r²SCAN+rVV10 predicts that Na2HgSe2 [#12] has a ρ of 5.11 g/cm^3, an E_compound − E_competing phases of 17 meV/atom and a cohesive energy of 2.55 eV/atom. r²SCAN+rVV10 predicts that HgCdBe3Se5 [#9] has a ρ of 5.82 g/cm^3, an E_compound − E_competing phases of 39 meV/atom and a cohesive energy of 3.44 eV/atom.